Task: estimate the HSE06 hybrid DFT result for V_O near the Al2O3/4H-SiC(0001) interface (3.1 Å into the amorphous Al2O3 from interface 2, the C face, (000-1), of 4H-SiC against Al2O3, at a site bonded to 3 Al, Fermi level at the VBM of 4H-SiC, against O2 molecules) (remark: one site in one model; not checked against measurements).
Answer: formation energy (charge +1) 3.93 eV

Q: What does r2SCAN+rVV10 give for hexafluoroacetylacetone (enol) adsorbed on TiN(111), with a full layer of NH in the places of the next N (molecularly adsorbed at 1.08 per nm²) (remark: an idealized termination; a bond of the surface opens)?
A: The net Bader charge on the adsorbate is -1.16 e and the work function change on adsorption is 2.10 eV.

Task: estimate the HSE06 on r2SCAN geometries result for an O atom (bonded to 4 In; 3.42 Å from the defect) at an O vacancy (charge 0; the missing O was bonded to 3 In and 1 Ga; nearest metals In at 1.8 Å, Ga at 1.9 Å, In at 2.6 Å, In at 3.4 Å and In at 3.6 Å) in amorphous phase of In-Ga-Zn-O with 2:1:1 cation stoichiometry (remark: such values missed their lab check; a learned potential made the glass).
Answer: quadrupole coupling C_Q of ¹⁷O 3.70 MHz

Q: What does r2SCAN+rVV10 give for SiH4 adsorbed on aminated monoclinic HfO2(001), with 3.8 bridging NH2 and 3.8 bridging OH per nm² (coverage 0.95 per nm², intact) (remark: the surface is metastable, as it has a lower form)?
A: The deformation energy of the surface is 0.01 eV, the deformation energy of the adsorbate is 0.00 eV, the interaction energy of the deformed adsorbate and surface is -0.35 eV, the nonlocal dispersion term of the adsorption energy is -0.19 eV, the zero-point energy change on adsorption is 0.04 eV and the highest harmonic wavenumber of the adsorbate is 2257 cm-1.

Q: What does HSE06 ΔSCF on r2SCAN+rVV10 geometries give for a Cl atom (bonded to Al) of intact adsorbed AlCl3 on α-cristobalite SiO2(101) with 4.9 single silanols per nm² (coverage 0.61 per nm²) (remark: its lab check passed, but had no case like this)?
A: The core-level Cl 2p3/2 binding energy (from the vacuum level of the adsorbate-free surface, calibrated to one measured line) is 204.74 eV.

Q: What does rev-vdW-DF2 give for NH/Pt(111) (supercell area of 1.29 nm²)?
A: The work function (0.8 per nm²) is 5.62 eV, the mean Bader charge per adsorbate (0.8 per nm²) is -0.41 e, the work function (2.3 per nm²) is 4.95 eV, the mean Bader charge per adsorbate (2.3 per nm²) is -0.42 e, the work function (4.7 per nm²) is 4.06 eV and the mean Bader charge per adsorbate (4.7 per nm²) is -0.45 e.

Task: estimate the harmonic transition-state theory on optB88-vdW//rev-vdW-DF2 result for the reaction CH3CC* → CH2CC* + H* on Ru(0001) (remark: the same calculation in rev-vdW-DF2 missed its lab check on barriers).
Answer: log10 of the forward rate constant in s⁻¹ (200 °C) 5.5, log10 of the forward rate constant in s⁻¹ (300 °C) 6.8, log10 of the forward rate constant in s⁻¹ (400 °C) 7.7 and log10 of the backward rate constant in s⁻¹ (300 °C, per site at unit coverages) 7.7

Task: estimate the HSE06 (partly with r2SCAN force constants) + T-matrix and Boltzmann transport result for In_Si in β-silicon nitride (P63/m, hexagonal) (q = -3, In relaxed into a vacancy–In_i-like complex, phonon–electron scattering omitted, n_def = 1 × 10^20 cm^-3) (remark: the same calculation in r2SCAN missed its lab check on dopants that give free carriers; the defect's scattering is probably a little low; this method makes the pure crystal's conductivity far too high).
Answer: mean phonon-defect scattering rate (2 THz) 5.1 ns⁻¹, mean phonon-defect scattering rate (3 THz) 230 ns⁻¹, mean phonon-defect scattering rate (4 THz) 62 ns⁻¹, mean phonon-defect scattering rate (6 THz) 150 ns⁻¹, mean phonon-defect scattering rate (8 THz) 220 ns⁻¹ and mean phonon-defect scattering rate (12 THz) 210 ns⁻¹

Task: estimate the DD-r2SCAN result for a nearest-neighbor C_O–Si_Hf pair in ordered Hf0.5Zr0.5O2 (Pc, monoclinic) (chemically ordered alloy, most stable configuration at every charge state) (remark: not checked against measurements).
Answer: lowest principal value of the elastic dipole (positive if it expands the crystal) (charge -2, Fermi level at the valence band top) 5.7 eV, middle principal value of the elastic dipole (positive if it expands the crystal) (charge -2, Fermi level at the valence band top) 12.0 eV and highest principal value of the elastic dipole (positive if it expands the crystal) (charge -2, Fermi level at the valence band top) 22.3 eV

Task: estimate the harmonic transition-state theory on optB88-vdW//rev-vdW-DF2 result for the reaction Ir(acac)3* → Ir(CH3C(O)CC(CH3)O)(acac)2* + H* on Ir(111) precovered with 5.0 O per nm² (1.61 nm² cell, acac: acetylacetonate) (remark: the same calculation in rev-vdW-DF2 missed its lab check on clean surfaces' barriers; any barrier to entering the layer is left out; may be too fast, as any rise to the separated fragments isn't counted).
Answer: log10 of the reaction probability per collision from the gas (300 °C, if the layer doesn't block it) -0.4

Task: estimate the optB88-vdW//rev-vdW-DF2 result for *BH2Cl → *BH2 + *Cl over Cu(111) (remark: the same calculation in rev-vdW-DF2 missed its lab check).
Answer: activation barrier from the adsorbed reactant 0.29 eV and energy of the transition state relative to the gas-phase reactant -0.62 eV

Q: What does r2SCAN ΔSCF on r2SCAN+rVV10 geometries give for a surface Ta atom (bonded to 5 N, and to C of the adsorbate; 0.5 Å below the adsorbate-free surface's top heavy atom) beside reacted CF4 (split into CF2 (on Ta) and 2 × F (on Ta)) on bare cubic TaN(100), distorted (coverage 0.65 per nm²) (remark: its lab check passed, but had no case like this; the thin slab distorts; the surface is metastable, as it has a lower form; the slab is probably too thin, so it may be 0.4 eV off; its calibration, in a metal, may not carry over; other products may be lower)?
A: The core-level Ta 4f7/2 binding energy (from the Fermi level, calibrated to one measured line) is 23.45 eV.

Task: estimate the r2SCAN meta-GGA result for an O atom (bonded to 2 In, 1 Ga and 1 Zn; to 1 In, 1 Ga and 1 Zn without the defect; 3.95 Å from the defect) at interstitial H (charge +1; as a hydroxyl; nearest metals Zn at 2.4 Å, Zn at 2.6 Å, In at 2.7 Å, Ga at 3.0 Å and In at 3.0 Å) in amorphous InGaZnO4 quenched at 270 K/ps (remark: such values missed their lab check; a learned potential made the glass; includes a lasting rearrangement of the glass).
Answer: quadrupole coupling C_Q of ¹⁷O 3.75 MHz and field-gradient asymmetry η 0.13

Q: What does scalar-relativistic LDA give for the Y–Mo pair (neutral atoms, isolated) (energies in the center-of-mass system, collision at zero impact parameter, lowest state found) (remark: not checked against measurements)?
A: The distance of closest approach (at 1 eV) is 1.729 Å, the distance of closest approach (at 3 eV) is 1.669 Å, the distance of closest approach (at 10 eV) is 1.541 Å, the distance of closest approach (at 30 eV) is 1.367 Å, the distance of closest approach (at 100 eV) is 1.131 Å and the distance of closest approach (at 300 eV) is 0.903 Å.

Q: What does DD-PBE0 on r2SCAN+rVV10 geometries give for anatase TiO2 with 1 Zr for Ti in 8 formula units ((101) film at 0% biaxial strain, space group P-42m) (remark: not checked against measurements)?
A: The calculated band gap is 3.56 eV.

Q: What does HSE06 on r2SCAN geometries give for an In atom (neighbours O at 2.07, 2.09, 2.16 and 2.39 Å; H at 1.82 Å; nearest metal Zn at 3.03 Å; 1.82 Å from the defect) at interstitial H (charge -1; as H on metal; nearest metals In at 1.8 Å, Ga at 2.3 Å, Ga at 2.7 Å, Zn at 2.8 Å and Zn at 3.0 Å) in amorphous phase of In-Ga-Zn-O with 4:2:3 cation stoichiometry (remark: such values missed their lab check, which had only other elements; a learned potential made the glass; usually not the lowest form at this charge)?
A: The quadrupole coupling C_Q of ¹¹⁵In is 255 MHz and the field-gradient asymmetry η is 0.21.